## CrAg3Te4 in P-43m
PBEsol results
bulk elastic modulus: 19 GPa